Computed values

## In2MoO8Te (Cmmm), (010)-oriented surface, 3.5 Å thick
DFT (PBEsol) results
remark: doubtful: the cell's symmetry or starting geometry may have kept it from a lower structure
theoretical energy gap: 0.0 eV

## Ti2C (dititanium carbide), (100) thin film, t ≈ 10 Å, outermost Ti atoms replaced with Cr
HISS results
theoretical energy gap: 0.0 eV

## SrY2Ni4Ga2 (C2/m), (110) surface, 7.6 Å film
HSE06 hybrid DFT results
theoretical energy gap: 0.0 eV

## Cl2SSnZn (Cmcm)
HSE06 hybrid DFT results
theoretical energy gap: 3.1 eV